Compound & System & Theory & Remark & Core-level O 1s binding-energy shift (relative to the perfect crystal) [eV] & Initial-state part of the O 1s shift (relative to the perfect crystal) [eV] & Final-state (screening) part of the O 1s shift (relative to the perfect crystal) [eV] \\
\hline
alpha-Al₂O₃ & Moᵢ, charge 0, atom: O with 4 Al at 1.85 to 2.16 Å and 1 Mo at 2.19 Å, 2.2 Å from the defect & r2SCAN ΔSCF & such values missed their lab check & -0.36 & 0.06 & -0.42 \\